{"compound": "a-InGaZnO4 (cooling rate 3 K/ps)", "system": "O atom (bonded to 1 In and 2 Ga; 2.95 Å from the defect) at an O vacancy holding one H (charge +1; as H on metal; the missing O was bonded to 2 Ga and 2 Zn; nearest metals Zn at 1.6 Å, Zn at 2.2 Å, Ga at 2.3 Å, Ga at 2.6 Å and Ga at 3.5 Å)", "method": "LAK on r2SCAN geometries", "remark": "such values missed their lab check; a learned potential made the glass", "nuclear quadrupole coupling constant C_Q of ¹⁷O [MHz]": 5.43}